Calculated properties

crystal, system, theory, remark, "change from the bulk in the spacing between cation layers 1 and 2 (counted from the surface, mean of both faces) [%]", "change from the bulk in the spacing between cation layers 2 and 3 (counted from the surface, mean of both faces) [%]", "change from the bulk in the spacing between cation layers 3 and 4 (counted from the surface, mean of both faces) [%]", "change from the bulk in the spacing between cation layers 4 and 5 (counted from the surface, mean of both faces) [%]"
"free-standing ZrO₂ slab (parent phase: tetragonal P42/nmc, orientation: (112), cation layers: 8)", "indexed with a = 3.6 Å, b = 3.6 Å, c = 5.2 Å, 1 × (O → 2 F) per 37 Å² surface cell on each side", r²SCAN+rVV10, not checked against measurements; it may have no barrier to the lower form; only metastable, -10.3, 6.0, -1.2, 1.0